DFT results

HSE gives the sodium beryllium phosphide NaBeP in C2/m a static εr of 15.3.